Computed values

Ag2Cu2TiS4 in I-42m / DFT (LDA) / computed largest energy gap near the Fermi level: 1.537 eV / computed E_LUMO − E_HOMO: 1.537 eV
mullite-type Bi2Fe4O9, point defect Cd_Bi, sublattice concentration 1/4 / PBEsol+U (remark: not the ground state) / computed largest energy gap near the Fermi level: 1.131 eV / computed E_LUMO − E_HOMO: 0.000 eV; vs measured: undoped Bi2Fe4O9 (Pbam): band gap 2.1 eV (approximate value)